crystal; space group; system; method; remark; result
SrCa5S6; C2/m; -; PET-MAD-S 1.6+D3(BJ) (machine-learned potential); -; softest optical mode frequency at q = 0 (negative if unstable) 121.4 cm-1
Hf2Zr2SnS10; C2/m; sheet, 2 layers; rVV10; -; ionization energy 6.64 eV
Sr3CaSc2Ag8Ge6; Fmm2; -; PBEsol; -; "DOS near EF (about ±0.4 eV) 0.456 states/eV per atom; enthalpy of mixing ΔH_mix from the P-4m2 end members Ca2ScAg4Ge3 and Sr2ScAg4Ge3 1.840 meV atom⁻¹"
Y3MgBa3Se8; R-3m, no. 166; neutral point defect V_Ba, simulation box of 30 atoms; r2SCAN; -; DOS near EF (about ±0.4 eV) 0.001 states/eV per atom
Pd5Sn; Cmme; -; r²SCAN+SOC; -; calculated band gap 0.00 eV
CoPtNi2; P4/mmm; neutral Pt vacancy, 32-atom cell; r2SCAN; -; "average nearest-neighbor outward relaxation at the defect site -0.049 Å; maximum atomic displacement in the host lattice 0.060 Å"
niobium subcarbide; P-3m1, no. 164; point defect O_C, 1 in every 9 substituted; BEEF-vdW; -; energy of substitution -1.84 eV
Al6NiFe5; Cmmm, no. 65; -; EAM (force field); without LO-TO splitting; maximum zone-center phonon frequency (no LO-TO splitting) 319 cm-1
Al4Co6MoTi; I4/mmm, no. 139; -; r2SCAN; -; V/N 11.7 Å3/atom
GeSi3C3Sn; Amm2; -; PBEsol; -; B0 142 GPa
Sn2Ir2Ba; I4/mmm, no. 139; -; HSE06; -; calculated band gap 0.00 eV
ordered InP0.5As0.5; Pca21, no. 29; -; PET-OMAD-S (machine-learned potential); without LO-TO splitting; maximum zone-center phonon frequency (no LO-TO splitting) 320 cm-1
Al5GaAg; P4/mmm, no. 123; neutral point defect V_Ga, simulation box of 28 atoms; HSE06; -; DOS near EF (about ±0.4 eV) 0.352 states/eV per atom
BiSn3In(010) surface; P21/m, no. 11; 8.0 Å slab; HISS+SOC; doubtful: the cells may differ in a second way, such as a distortion that only some of them made, so their differences needn't come from the stated change; DOS near EF (about ±0.2 eV) 0.328 states/eV per atom
SbTeCl; P3m1, no. 156; neutral point defect V_Cl, simulation box of 27 atoms; vdW-DF-C09; doubtful; "total magnetization of the cell 0.237 Bohr magnetons; maximum site-projected spin moment 0.039 Bohr magnetons"
CuGdS2(110) surface; P21/c, no. 14; 9.3 Å slab; HSE06; -; calculated band gap 2.22 eV
Pd4MgBa2Sb3; P-4m2, no. 115; -; r2SCAN; -; "lattice parameter a 4.704 Å; c 10.85 Å"
Ga4Co2Mn; P4/mmm, no. 123; neutral point defect Mn_Co (8-fold site), simulation box of 28 atoms; PBEsol; -; "DOS near EF (about ±0.4 eV) 0.611 states/eV per atom; spin polarization ratio near the Fermi energy -3.73 %; total magnetization of the cell 0.380 Bohr magnetons; maximum site-projected spin moment 2.402 Bohr magnetons"
calcium metavanadate(001) surface; C2/c, no. 15; 8.3 Å slab; HISS; -; ionization energy 8.62 eV
Li5CrCl8; Cmmm; neutral Cr-on-Li antisite (site 2 of 2), 28-atom cell, from the pure elements; PBEsol; -; formation energy 3.43 eV
TaYN2; R-3m, no. 166; -; HSE06; doubtful: it includes the strain energy of another functional's geometry; E_f -1.45 eV/atom
Sc2Fe2CSn2(010) surface; C2/m, no. 12; 5.1 Å slab; r²SCAN+rVV10; -; surface energy 1.71 J/m²
orthorhombic perovskite scandium chromite(001) surface; -; 5.0 Å slab; HSE06; not the ground state; surface energy 1.74 J/m²
Au3Pt2Fe; Cm, no. 8; -; r2SCAN; -; "mean bond length at the Pt site for 12-fold coordination 2.817 Å; mean bond length at the Au site for 12-fold coordination 2.858 Å"